Computed values

- the gas-phase dissociation NbFCl2 → NbFCl + Cl: r2SCAN-D4//ωB97X-D3(BJ) (remark: not checked against measurements) energy required to break the bond at T = 0 K 4.47 eV
- amorphous Al2O3 between TaN(001) electrodes with 4.8 more O per nm², interstitial O (3.3 Å into the electrode from the electrode's outer plane; nearest its centre are O at 0.0 Å, Ta at 2.0 Å and Ta at 2.0 Å) in a stack: PBEsol on r2SCAN geometries (remark: atoms' shifts narrowly missed their lab check; one small model of the interface; the stack has a lower, rebuilt form; includes a wider rearrangement of the stack) defect-induced initial-state N 1s CLS of a single atom at 3.6 Å from the centre of the defect 0.10 eV
- Ce-substituted Pca2₁ ZrO2, 12.5% of cation sites, fully relaxed, one Zr28Ce4O64 SQS, lowest unconstrained polarization switching pathway found for 32 f.u.: HSE06 on r2SCAN+rVV10 geometries calculated VBM–CBM gap (at the transition state) 3.96 eV
- GeSi3 (P-4m2, #115), Re_Si center, at the 1c position of the ordered alloy, a site surrounded by 4 Si at 2.36 Å on average, with chemical potentials set to their elemental values: rev-vdW-DF2 with HSE06 band edges (remark: not checked against measurements) formation energy (E_F = E_g/2) 2.55 eV, thermodynamically stable charge state at E_F = E_VBM + E_g/2 -1 e
- CNH2* dissociation into NH2* and C* on the Al-terminated RuAl(100) surface: optB88-vdW//rev-vdW-DF2 (remark: the same calculation in rev-vdW-DF2 missed its lab check) activation barrier relative to the adsorbed reactant 0.60 eV
- MoOBr4(ads) → MoOBr3(ads) + Br(ads) on Si-terminated tetragonal MoSi2(112): harmonic transition-state theory on RPBE//rev-vdW-DF2 (remark: further bonds break past the saddle) common logarithm of the rate constant of the back reaction in s⁻¹ per site, at 300 °C and unit coverages -0.4, log10 of the reaction probability per incident gas molecule at 300 °C 0.0
- amorphous indium gallium oxide with an atomic In:Ga ratio of 2:1, In atom (neighbours O at 2.10, 2.14, 2.17, 2.19, 2.22 and 2.46 Å; nearest metal In at 3.15 Å; 2.83 Å from the defect) at interstitial H (charge +1; as a hydroxyl; nearest metals Ga at 2.5 Å, Ga at 2.6 Å, In at 2.7 Å, In at 2.8 Å and In at 2.9 Å): HSE06 on r2SCAN geometries (remark: such values missed their lab check, which had only other elements; a learned potential made the glass; the sign means little, as η is near 1) indium-115 quadrupolar coupling C_Q 213 MHz, EFG asymmetry parameter η 0.97
- bare (0001) face of ruthenium, (cyclopentadienyl)tris(dimethylamido)hafnium adsorbed on a full inhibitor layer of ethanol (bound by EtOH → C2H5O* + ½ H2; 5.7 per nm²), less one molecule per cell,, surface cell area 1.57 nm²: rev-vdW-DF2//r2SCAN+rVV10 (remark: not checked against measurements) adsorption energy for molecular (undissociated) adsorption, negative if favourable -0.59 eV
- a-InGaZnO4 with surface OH (rearranged structure) after OH → Br exchange at 5.2 sites/nm², reaction OH(surface) + HBr(g) → Br(surface) + H2O(g), 1.16 nm² supercell: rev-vdW-DF2//r2SCAN+rVV10 (remark: not checked against measurements; a rebuilt layer, which a real surface needn't reach; one patch of a glass that a learned potential made) mean ΔE_rxn from zero up to this coverage -0.61 eV, incremental reaction energy, averaged from 3.4 per nm² up to this coverage -0.31 eV
- gaseous TiClI, name: chloroiodotitanium: CCSD(T)//ωB97X-D3(BJ) (remark: not checked against measurements; probably a little low, as the bonds to iodine come out too short) EA_v 1.18 eV
- CH3CH* + O* → CH3C* + OH* step on the (111) surface of Rh: rev-vdW-DF2 (remark: not checked against measurements) ΔE_rxn (species adsorbed separately) -0.50 eV
- β-Si3N4(10-10) with 4.5 × 10¹⁴ NH2/cm² and 4.5 × 10¹⁴ NH/cm², etch step (*N)3Si(NH2) + HF(g) + HF(g) → (*N)2SiF(NH2) + *NH + HF(g) (HF breaking the Si-N back bond, with a second HF as the proton's relay), cell area 1.32 nm²: HSE06-D3(BJ)//r2SCAN+rVV10 with a CCSD(T) cluster correction (remark: r2SCAN+rVV10 missed its lab check on barriers; a higher saddle may lie on the way; a lower path may exist; the saddle covers only a later part of the step) energy of the transition state with respect to the infinitely separated reactants 0.45 eV
- complexation equilibrium [Co(HO2)(H2O)5]²⁺ + HO2⁻ ⇌ [Co(H2O2)(O2)(H2O)4]⁺ + H2O in water, ligand, in any protonation state: peroxide: ωB97M-V/SMD//B3LYP-D4 with 12 explicit outer waters (remark: this method missed its lab check; the method's mean absolute error on like measurements is 1.8 log units; a ligand is largely a radical, so the oxidation state is only formal) base-10 logarithm of the binding constant K at 25 °C 10.2, Δ_rG° at 25 °C -58.2 kJ/mol
- o-hafnium oxide (Pca2_1, #29), As_i center: r2SCAN with HSE06 band edges (remark: a lower state may be missing; not converged with the cell's size; the host's gap may be too narrow) charge-state transition level (3+/+) referenced to the VBM 3.10 eV, charge-state transition level (3+/+) under the CBM 2.99 eV
- ZrCl4 adsorbed on hydroxylated β-Ga2O3(010) with 5.8 terminal OH and 5.8 bridging OH per nm², coverage 0.73 per nm², reacted: split into ZrCl3 (on Ga and O) and Cl (on Ga), 1 Zr-Cl bond opened: ωB97M-V//r2SCAN+rVV10 (remark: not checked against measurements; other products may be lower) energy of reactive adsorption from the gas phase, negative for exothermic adsorption -2.68 eV
- titanium impurity at the CSL Σ3 (112)[1-10] symmetric tilt boundary in face-centred cubic copper, substitutional solute on the Cu sublattice at the boundary plane, 0.63 nm²/solute: r2SCAN (remark: this method missed its lab check) segregation energy relative to a substitutional site in bulk Cu (negative = favorable segregation) -0.01 eV